Calculated properties

formula, symmetry, case, functional, remark, result
(100)-oriented SrIrPdGa₂ surface, P4/nmm, 8.7 Å thick, DFT-PBEsol, -, surface energy 1.1 J/m2
AgZnAsO4, I-4, -, DFT (LDA), -, calculated smallest direct gap 1.428 eV
NbVO₄, Cmcm, -, DFT-r2SCAN, doubtful, density of states within about 0.4 eV of the Fermi level 0.386 states/eV per atom
PtCuPS₂, Cmc2₁, "Au atom occupying a Pt lattice site, 1 of 6 replaced", DFT-HSE06, -, calculated gap between filled and empty levels 0.000 eV